{"compound": "HfIr₂In intermetallic", "space_group": "I4/mmm", "system": "(100)-oriented surface, 8.6 Å film", "method": "r²SCAN", "N(E) within ~0.2 eV of EF [states/eV per atom]": 0.502}
{"compound": "scandium tantalum oxide (ScTaO₄)", "space_group": "Pmn2₁", "method": "HSE06", "V/N [Å³ per atom]": 19.4}
{"compound": "Be2CdSe3", "space_group": "Fdd2", "system": "(010) surface, 5.8 Å film", "method": "HSE06", "ionization potential (IP) [eV]": 6.19}
{"compound": "MgZn₂S₂Se", "space_group": "Imm2", "system": "(100)-oriented surface, 9.7 Å film", "method": "BEEF-vdW", "theoretical direct band gap [eV]": 2.352}
{"compound": "barium silver antimonide (BaAg₂Sb₂)", "space_group": "P4/nmm", "system": "(110)-oriented surface, 7.2 Å film", "method": "HSE06", "remark": "doubtful: it includes the strain energy of another functional's geometry", "surface energy γ [J/m²]": 0.59}
{"compound": "scandium copper indium oxide (ScCu₄In₃O₈)", "space_group": "P2/m", "system": "neutral In vacancy defect (site 2 of 3), 32-atom cell", "method": "GAM", "net spin magnetic moment per cell [Bohr magnetons]": 3, "maximum site-projected spin moment [Bohr magnetons]": 0.251}
{"compound": "Pd₅Ni₇ intermetallic", "space_group": "Cmmm", "method": "GGA-PBEsol", "N(E) within ~0.4 eV of EF [states/eV per atom]": 1.488, "spin polarization near the Fermi level [%]": -59.68, "maximum site-projected spin moment [Bohr magnetons]": 0.796}
{"compound": "Ti₆RuCu₅ intermetallic", "space_group": "P4mm", "system": "neutral Ti vacancy defect (site 6 of 6), 48-atom cell", "method": "r²SCAN", "N(E) within ~0.4 eV of EF [states/eV per atom]": 0.677}
{"compound": "hafnium selenide (HfSe₂)", "space_group": "R-3m", "method": "r2SCAN+D3(BJ)", "V/N [Å³ per atom]": 25.8}
{"compound": "Sc₂Ni₂In intermetallic", "system": "(100)-oriented film, about 7 Å thick (on the ordered crystal's own axes)", "method": "LDA", "vacuum work function [eV]": 3.63}
{"compound": "ordered MoSSe₀.₅Te₀.₅", "space_group": "Cm", "system": "two-dimensional crystal, 2 layers", "method": "r2SCAN+D3(BJ)", "theoretical direct band gap [eV]": 0.942}
{"compound": "copper gold fluoride (CuAuF₅)", "space_group": "C2/c", "method": "rVV10", "maximum site-projected spin moment [Bohr magnetons]": 0.697}
{"compound": "V₅SeS₃", "space_group": "Cm", "method": "HSE06", "N(E) within ~0.4 eV of EF [states/eV per atom]": 0.423}
{"compound": "Ga3Al2As5", "space_group": "I-4m2", "system": "(100) surface, 8.0 Å film", "method": "r²SCAN", "avg. NN distance rNN [Å]": 2.433, "extent of the slab's atomic coordinates along the surface normal [Å]": 6.534, "shortest nearest-neighbor distance [Å]": 2.418}
{"compound": "yttrium cobalt bromide (Y₆CoBr₁₀)", "space_group": "P-1", "method": "HISS", "maximum site-projected spin moment [Bohr magnetons]": 1.430}
{"compound": "NiCu₂Al intermetallic", "space_group": "I-4m2", "method": "r2SCAN+rVV10", "N(E) within ~0.2 eV of EF [states/eV per atom]": 0.414, "avg. Fermi velocity vF [10⁵ m/s]": 6.771}
{"compound": "Ti₂ZrCoRh₂ intermetallic", "space_group": "I4mm", "method": "GGA-PBEsol", "V/N [Å³ per atom]": 14.8}
{"compound": "Cs2SiH6", "space_group": "Fm-3m", "system": "(110) surface, 5.9 Å film", "method": "HSE06", "ionization potential (IP) [eV]": 4.78}
{"compound": "strontium calcium bismuth sulfide (Sr₂Ca₂Bi₂S)", "space_group": "I4/mmm", "method": "r²SCAN", "lattice parameter a [Å]": 5.226, "cell parameter along the c axis [Å]": 17.43, "theoretical density [g/cc]": 4.921, "avg. NN distance rNN [Å]": 2.954, "shortest nearest-neighbor distance [Å]": 2.613}
{"compound": "ScNi7", "space_group": "P-6m2", "system": "neutral Ni vacancy (site 1 of 3), 24-atom cell", "method": "HSE06", "N(E) within ~0.4 eV of EF [states/eV per atom]": 0.264, "spin polarization near the Fermi level [%]": -25.49, "net spin magnetic moment per cell [Bohr magnetons]": 12.54, "maximum site-projected spin moment [Bohr magnetons]": 0.903}
{"compound": "LiZr3", "space_group": "I4/mmm", "system": "W substituting for Li, 1 in 8", "method": "LDA", "N(E) within ~0.4 eV of EF [states/eV per atom]": 1.122}
{"compound": "Cu₁₀Sn₃ intermetallic", "space_group": "P6₃/m", "system": "substitutional Ge impurity at the Sn site, 1 in 6", "method": "HSE06", "remark": "doubtful: it includes the strain energy of another functional's geometry", "ΔE_sub [eV]": 0.29}
{"compound": "tungsten sulfide (WS₂)", "space_group": "Pmn2₁", "method": "LDA", "remark": "doubtful: it includes the strain energy of another functional's geometry", "formation energy [eV/atom]": -0.83, "experimental value": "WS2 (P63/mmc): formation enthalpy = -62 kcal/mol (298 K)"}
{"compound": "davemaoite (CaSiO₃)", "space_group": "Pm-3m", "method": "TPSS", "theoretical maximum bandgap in the neighbourhood of the Fermi energy [eV]": 4.216, "theoretical energy separation between the highest filled and lowest empty states [eV]": 4.216}